Calculated properties

Si(100)-2×1 with the dangling bond of every dimer atom saturated by one Cl, etch step (*Si)2(*SiCl)SiCl + CF3(g) → (*Si)2SiCl(CF3) + *SiCl• (CF3• breaking the Si-Si dimer bond), supercell cross-section 1.18 nm² by r2SCAN+rVV10 (remark: so low a frequency is only rough) => lower bound on the imaginary frequency of the transition state 193 cm^-1
α-cristobalite SiO2(101) surface with 4.9 single silanol groups/nm², reaction O-GaMe2* + OH → O-GaMe(CH2)* + H2O (hydrogen abstraction by a radical; following O-H* + GaMe3 → O-GaMe2* + CH4; the grafted Ga is bonded to one O and one OH of the surface), slab area 1.63 nm² per cell by r2SCAN+rVV10 (remark: the saddle may be that of another motion; so low a frequency is only rough) => lower bound on the imaginary frequency of the transition state 53 cm^-1